Simulation summary

| crystal | space group | functional | remark | result |
|---|---|---|---|---|
| trigonal Sr5Cd3Sb3F7 | P3, No. 143 | derived from HSE06 and from an estimate of the branch point (r2SCAN+rVV10) | - | shifted charge neutrality level (CNL) above the VBM -0.43 eV |
| Fm-3m Au(111) on R-3 CaSnF6(11-20), fit 2 | - | r2SCAN+rVV10 | - | shortest interatomic distance across the interface 2.50 Å; interfacial dipole energy 0.263 eV |
| cubic Mg2GeO4 (111) on top of cubic MgAl2O4 (111), coincidence cell 2 | - | r2SCAN+rVV10 | - | work of separation 5.00 J m-2; shortest interatomic distance across the interface 1.87 Å; interfacial dipole energy -0.321 eV |
| rhombohedral AlF3 (10-11)/rhombohedral CaPdF6 (01-12) | - | r2SCAN+rVV10 with HSE06 band edges | - | VBO (film relative to the substrate) -1.80 eV; CBO (film relative to the substrate) 4.51 eV |
| cubic NaCl (100) on top of monoclinic Cu2SiSe3 (010), coincidence cell 2 | - | r2SCAN+rVV10 | - | work of separation 0.264 J m-2; shortest interatomic distance across the interface 2.20 Å; interfacial dipole energy -0.853 eV |
| rhombohedral Al2O3 (0001)/trigonal SrMg2N2 (0001) | - | r2SCAN+rVV10 with HSE06 band edges | - | VBO (film relative to the substrate) -4.54 eV; CBO (film relative to the substrate) 0.714 eV |
| ZnPS3 on ZrS2 | - | r2SCAN+rVV10 | - | interlayer binding energy 13.7 meV Å⁻²; interlayer distance d 3.46 Å; interface dipole potential step -0.0686 eV |
| cubic BaSe (100)/tetragonal CaWO4 (001) | - | r2SCAN+rVV10 with HSE06 band edges | - | VBO (film relative to the substrate) 3.69 eV; CBO (film relative to the substrate) 0.778 eV |
| P63/mmc Ti(10-10) on P42/mnm TiO2(100) | - | r2SCAN+rVV10 | this method failed a lab check: work of separation | work of separation 4.20 J m-2 |
| orthorhombic HoCoNi2B2 | Cmmm, No. 65 | DFT (LDA) | - | shear modulus 133 GPa; tensile modulus 335 GPa |
| monoclinic CaGaGeN3 | Cc, No. 9 | a fit to the RPA's screening (on r2SCAN's bands) | - | range-separation parameter of the model dielectric function 1.38 Å⁻¹ |
| tetragonal BaAcFe2O5 | P4/mmm, No. 123 | DFT-r2SCAN | - | formation energy from the elements -2.51 eV/atom |